Simulation summary

r2SCAN+SOC gives CoAl₁₃Nb₁₂ (space group Cm, #8) (dopants on nearby sites) a DOS within ~0.4 eV of E_F of 0.556 states/eV per atom.

r2SCAN+SOC gives a (11-20)-oriented VTaN surface (space group P3m1, #156) (7.5 Å slab) a calculated VBM–CBM gap of 0.00 eV.

DFT (r2SCAN) predicts that a (11-20)-oriented Hf₂N surface (space group P-3m1, #164) (14.4 Å slab) has a calculated VBM–CBM gap of 0.00 eV.

DFT (r2SCAN) gives Sr(Y) in perovskite GaYO₃ (space group Pnma, #62) (1 in every 8 substituted) a calculated maximum gap around the Fermi energy of 4.568 eV and a calculated gap between the highest occupied and lowest unoccupied levels of 0.000 eV.

In experiments on TiBaO3 (phase not stated), the electron affinity is 3.82 eV (conduction band minimum relative to vacuum). r2SCAN+rVV10+SOC predicts that a (001)-oriented TiBaO₃ surface (space group P2₁/m, #11) (12.6 Å slab) has an electron affinity (EA) of 1.23 eV.

BEEF-vdW gives the (100) surface of Fe2NiGa (space group I4/mmm) (6.9 Å film) a net magnetization of 1.30 μB/atom.

DFT (LDA) gives Pt₃Al₃NbTi (space group Pmm2, #25) a DOS within ~0.4 eV of E_F of 0.662 states/eV per atom.

Measurements on bulk FeB (Pnma) find a band gap of 0 eV (a metal, no gap). DFT-PBEsol predicts that the (001) surface of FeB (space group Pnma) (7.9 Å film) has a calculated VBM–CBM gap of 0.00 eV.

DFT-PBEsol predicts that In substituting for Se (site 2 of 2) in GaSe (space group P-6m2) (1 in 16) (remark: doubtful: it includes the strain energy of another functional's geometry) has an energy of substitution of 2.78 eV.

hybrid DFT (HSE06) predicts that a (100)-oriented VLaO₄ surface (space group P4/nbm, #125) (11.5 Å slab) has an ionisation energy of 7.99 eV.

DFT (r2SCAN) gives a (110)-oriented ordered W₀.₅Mo₀.₅Pt₂ surface (space group P4/mmm, #123) (3.9 Å slab) a DOS within ~0.2 eV of E_F of 1.049 states/eV per atom.

MACE-MPA-0 (machine-learned potential) gives AlFeLa₂C (space group P4/mmm, #123) an elastic constant C44 of 33.44 GPa, a Poisson's ratio (Hill) of 0.311, a polycrystalline longitudinal sound velocity of 4.413 km/s, a v_t (polycrystal) of 2.313 km/s and a Debye temperature (elastic) of 278.2 K.

HSE06+D3(BJ) gives Al2S3 (space group Cmc21) an average electron effective mass of 0.51 m0.

DFT (r2SCAN) gives neutral V(Pd) (13-fold site) in AlPd₃ (space group P4/mbm, #127) (supercell of 32 atoms, under palladium-rich conditions) a defect formation enthalpy ΔH_f of 1.56 eV.

rMS-RPBEl gives Pd(Ge) in D019 Fe₃Ge (space group P6₃/mmc, #194) (1 in every 6 substituted) (remark: doubtful: it includes the strain energy of another functional's geometry) an energy of substitution of 0.91 eV.

HSE12 predicts that a (11-20)-oriented ZnCaGe surface (space group P6₃/mmc, #194) (4.2 Å slab) has a calculated VBM–CBM gap of 0.40 eV.